Formula & Symmetry & Case & Method & Remark & net spin moment [μB/atom] & experiment \\
\hline
CoPtCu$_{10}$ & #12 & at 1.5 GPa & DFT (LDA) & - & 0.09 & - \\
Co$_3$Si & #221 & - & DFT (r2SCAN) & - & 1.13 & - \\
Ni$_2$Co$_3$ & #166 & - & DFT-PBEsol & - & 1.23 & Co0.6Ni0.4 (alloy, Fm-3m): saturation moment per atom 1.33 μB \\
VFeSb & #194 & +3% uniaxial strain along [1-100], other dimensions held & DFT (r2SCAN) & doubtful: the cells may be in different spin or electronic states, so their differences needn't come from the stated change & 1.20 & - \\
SrMnSnSb & #63 & - & DFT (r2SCAN) & - & 1.06 & - \\
Mn2PtSn & F-43m & - & SCAN & not the ground state & 2.10 & - \\
MnO & #186 & on the lattice of CdO & TASK & - & 2.50 & - \\
Cr3Co4Zn & R-3m & - & DFT (LDA) & - & 1.00 & - \\